Computed values

r2SCAN+rVV10 gives the etch step (*O)2Si(OH)2 + FNO(g) → (*O)2SiF(OH) + OH(NO)(g) (FNO replacing OH) on hydroxylated low-quartz SiO2(0001) with 9.7 geminal Si-OH per nm² (1.44 nm² cell) a d(Si–F) of the new bond in the product of 1.58 Å.

r2SCAN+rVV10 gives the etch step (*Ge)2SiF2 + F2(g) → (*Ge)SiF3 + *GeF (F2 breaking the Si-Ge back bond; once the site has reacted with 1 F2; Ge in place of two of the site's Si neighbours) on Si(100) 2×1 with both atoms of every dimer bearing one F (1.18 nm² cell) a d(Si–F) of the new bond in the product of 1.57 Å and a d(Ge–F) of the new bond in the product of 1.84 Å.

r2SCAN+rVV10 gives the etch step (*N)2(*NH)Si(NH2) + HF(g) + HF(g) → (*N)(*NH)SiF(NH2) + *NH + HF(g) (HF breaking the Si-N back bond (to *N), with a second HF as the proton's relay) on β-Si3N4(0001) with 6.0 × 10^14 cm⁻² NH2 and 6.0 × 10^14 cm⁻² NH (1.50 nm² cell) a d(Si–F) of the new bond in the product of 1.64 Å and a d(N–H) of the new bond in the product of 1.00 Å.